{"formula": "InAl2Sb3", "sg": "I-4m2", "xc": "GGA-PBEsol", "remark": "without LO-TO splitting", "highest zone-center phonon [cm⁻¹]": 322}